Simulation summary

When gallium replacing silicon at site 2 (surrounded by 1 Ge and 3 Si) in atomic layer 3 of sample 4 of an amorphous Ti0.33(Si,Ge)0.67 contact on Si0.5Ge0.5 is calculated with a tunnelling model on HSE06 (VASP, unrelaxed), the common logarithm of the specific contact resistance ρ_c in Ω·cm² is -9.17.

We ran HSE06 on interfacial Si migration in Si(110)/SiO2 (model G, entry 55, route Si(0)-C-O, C-substituted Si(+1) site, Si-Si = 2.34 Å, Si-O-Si = 150 deg, strain = +1.0%) and found that its formation energy E_f relative to the atom in bulk crystalline Si is 2.73 eV and its site energy difference (final site minus initial site) is -2.45 eV.

When the S-doped W Σ9(221) GB (tight substitutional site, 2× cell) is calculated with r2SCAN, the E_seg per defect is -3.40 eV, the E_GB is 2.10 J m-2, the grain boundary excess volume is 0.463 Å and the RA is 1.430 fΩ m².

When Se for Ge in plane 1 (site 3, with 1 Ti, 2 Ge and 1 Si as neighbours) at a contact of amorphous Ti0.33(Si,Ge)0.67 on Si0.5Ge0.5, sample 2 is calculated with a tunnelling model on HSE06 + SOC, the common logarithm of the specific contact resistance ρ_c in Ω·cm² is -9.28.

We ran r2SCAN (CP2K, on a learned potential's structure) on Ge migration along the O–Si⁴⁺–O path in a-SiO2 containing an oxygen vacancy (around site 9, Si–O–Si angles 118° and 126°) and found that its site energy difference (final site minus initial site) is -1.07 eV and its migration energy barrier is 0 eV.

When a Σ11(113) GB in Rh with substitutional Si at the compressed site is calculated with PET-MAD (a learned potential), the E_seg per defect is -0.295 eV, the E_GB is 0.0336 J m-2 and the grain boundary excess volume is 1.13 Å.

When a Σ27(115) grain boundary in Rh with P in hole 1 is calculated with r2SCAN, the E_seg per defect is -1.77 eV, the E_GB is -0.0955 J m-2 and the grain boundary excess volume is 0.677 Å.

We ran PET-MAD (a learned potential) on a Σ11(113) grain boundary in Rh with S for its tight atom and found that its E_seg per defect is -0.83 eV, its E_GB is -0.68 J m-2 and its grain boundary excess volume is 1.11 Å.

We ran BEEF-vdW (Quantum ESPRESSO, free layers: 2, k points: 12, layers: 4, spin orbit: False) on oxygen on the (110) face of tantalum with a layer of niobium just beneath the top atomic layer and found that its O adatom adsorption energy (1/4 ML) is -4.95 eV and its Φ(1/4 ML) − Φ(clean) is -0.28 eV.

We ran HSE06 + SOC (our DFT code) on arsenic replacing silicon at site 1 (surrounded by 1 Ge and 3 Si) in atomic layer 4 of sample 4 of an amorphous Ti0.33(Si,Ge)0.67 contact on Si0.5Ge0.5 and found that its impurity segregation energy from the bulk is -0.381 eV and its electron SBH shift is -0.624 eV.

We ran BEEF-vdW (Quantum ESPRESSO) on oxygen on a monolayer of Cu on Ru(0001) and found that its O adatom adsorption energy (1/4 ML) is -1.70 eV, its O adsorption energy (θ = 1/4 → 1/2 ML) is -0.629 eV, its O adsorption energy (θ = 1/2 → 1 ML) is 0.729 eV, its Φ(1/4 ML) − Φ(clean) is 1.06 eV and its surface-normal vibrational wavenumber of O at 1/4 ML is 404 cm^-1.

When a Σ7(0001) twist GB in ruthenium containing interstitial carbon at site 3 is calculated with PET-MAD (a learned potential), the E_seg per defect is -0.949 eV and the grain boundary excess volume is 0.228 Å.

When a Σ9(221) grain boundary in Cu with C in hole 1 and O in hole 3 and C for its roomy atom is calculated with PET-MAD (a learned potential), the E_seg per defect is -1.17 eV, the E_GB is -2.06 J m-2 and the grain boundary excess volume is 1.11 Å.

We ran r2SCAN (our DFT code, mesh ang: 32) on the Co Σ9(221) GB + P (interstitial, site 1) and found that its E_seg per defect is -0.487 eV and its E_GB is 0.888 J m-2.

When a Σ9(221) grain boundary in Mo with O at interstitial site 1, C at interstitial site 3 and C at the tight substitutional site is calculated with PET-MAD (a learned potential), the E_seg per defect is -1.55 eV and the grain boundary excess volume is 0.561 Å.

We ran ωB97M-V (Psi4, def2-TZVPD) on the formation of H3Si–SiCl(OH)–SiH3 from SiCl(OH) and H3Si–SiH3 by insertion and found that its E(TS) − E(separated reactants) for insertion is 107.89 kJ mol⁻¹, its overall reaction energy is -103.00 kJ mol⁻¹ and its ΔE_ST of the inserting species is 280.25 kJ mol⁻¹.